Computed values

At the DFT-r2SCAN level, an O atom (bonded to 3 In and 1 Zn; 3.23 Å from the defect) at interstitial H (charge -1; as H on metal; nearest metals Zn at 1.7 Å, Zn at 1.9 Å, In at 2.2 Å, Ga at 2.7 Å and Ga at 3.1 Å) in melt-quenched amorphous InGaZnO<sub>4</sub> (quench rate 3 K/ps) (remark: such values missed their lab check; a learned potential made the glass; usually not the lowest form at this charge; includes a lasting rearrangement of the glass) shows a quadrupole coupling C_Q of ¹⁷O of 1.72 MHz and a field-gradient asymmetry η of 0.19.